* ordered Ba0.5Sr0.5Hf0.5Zr0.5O3 (Pmmm, no. 47), +1% uniaxial strain along [001], other dimensions held: B3LYP calculated smallest valence-to-conduction band gap at the same k-point 5.377 eV